{"compound": "ZrCp(NMe2)3 adsorbed on bare rutile TiO2(110)", "system": "adsorbed without dissociation, 0.87/nm²", "method": "r²SCAN+rVV10", "remark": "not checked against measurements; depends on the slab's thickness; at best metastable, as a reacted form is lower in r2SCAN+rVV10", "energy of adsorption, negative when adsorption is favorable [eV]": -1.52}
{"compound": "CH3C(CH2)CH3 adsorbate on Mo(110)", "method": "optB88-vdW//rev-vdW-DF2", "remark": "the same calculation in rev-vdW-DF2 missed its lab check", "E_ad (negative = bound) [eV]": -1.51, "formation energy with CH4(g) and H2(g) as reference states [eV]": 1.76}
{"compound": "H2O/NiSi(010) (Ni/Si-terminated, axis convention b < a < c)", "method": "rev-vdW-DF2", "remark": "this method missed its lab check", "E_ad (negative = bound) [eV]": -0.60}
{"compound": "N2O adsorbed on the α-cristobalite SiO2 (101) surface (4.9 single silanols nm⁻²)", "system": "adsorbed without dissociation, 0.61/nm²", "method": "HSE06-D3//r²SCAN+rVV10", "remark": "the same calculation in r2SCAN+rVV10 missed its lab check", "energy of adsorption, negative when adsorption is favorable [eV]": -0.27}
{"compound": "HI adsorbed on Ru(0001)", "method": "RPBE//rev-vdW-DF2", "remark": "the same calculation in rev-vdW-DF2 missed its lab check; some starts fell apart, so it may be short-lived", "E_ad (negative = bound) [eV]": -0.17}
{"compound": "Me2AlCl adsorbed on the Si(100)-(2×1) surface with each dimer atom capped by one Br", "system": "adsorbed without dissociation, 0.85/nm²", "method": "ωB97M-V//r²SCAN+rVV10", "remark": "not checked against measurements; counts from the monomer, though the vapour can be largely dimers; at best metastable, as a reacted form is lower in r2SCAN+rVV10", "energy of adsorption, negative when adsorption is favorable [eV]": -0.49}
{"compound": "N2 on clean Ir(111)", "system": "adsorbed without dissociation, 0.98/nm²", "method": "RPBE", "remark": "the same calculation in r2SCAN+rVV10 missed its lab check", "energy of adsorption, negative when adsorption is favorable [eV]": -0.14}
{"compound": "V(NMe2)4 adsorbed on hydroxylated α-Al2O3(0001), with 15.3 bridging OH per nm²", "system": "adsorbed without dissociation, 0.73/nm²", "method": "HSE06-D3//r²SCAN+rVV10", "remark": "not checked against measurements", "energy of adsorption, negative when adsorption is favorable [eV]": -0.88}
{"compound": "CF2 adsorbed on hydroxylated monoclinic HfO2(-111), with 2.3 terminal OH, 2.3 bridging OH and 2.3 H2O per nm²", "system": "adsorbed without dissociation, 0.76/nm²", "method": "r²SCAN+rVV10", "remark": "not checked against measurements; at best metastable, as a reacted form is lower in r2SCAN+rVV10; a bond of the surface opens", "energy of adsorption, negative when adsorption is favorable [eV]": -1.62}
{"compound": "SiCl3F adsorbed on Si-terminated hexagonal MoSi2(10-11)", "method": "optB88-vdW//rev-vdW-DF2", "remark": "the same calculation in rev-vdW-DF2 missed its lab check", "E_ad (negative = bound) [eV]": -0.52, "formation energy relative to HF(g), SiH4(g), HCl(g) and H2(g) [eV]": -4.28}
{"compound": "CO2 adsorbed on TiN(111), with a full layer of O in the places of the next N, and H on one O in three", "system": "coverage 1.08 per nm², intact", "method": "r²SCAN+rVV10", "remark": "not checked against measurements; an idealized termination", "energy of adsorption, negative when adsorption is favorable [eV]": -0.45}
{"compound": "Si(OEt)4 adsorbed on β-Si3N4(0001) with 6.0 OH and 6.0 NH per nm²", "system": "adsorbed without dissociation, 0.67/nm²", "method": "RPBE-D3//r²SCAN+rVV10", "remark": "not checked against measurements; the surface is metastable, as it has a lower form", "energy of adsorption, negative when adsorption is favorable [eV]": -0.95}
{"compound": "C2H2 adsorbed on Rh(111) precovered with 4.0 N per nm²", "system": "1.01 nm² cell", "method": "r²SCAN+rVV10//rev-vdW-DF2", "remark": "the same calculation in rev-vdW-DF2 missed its lab check on clean surfaces; the slab's lower magnetic state isn't used", "E_ad (negative = bound) [eV]": -2.85, "change in adsorbate binding energy from the clean surface (positive = weakened, negative = strengthened) [eV]": 0.30}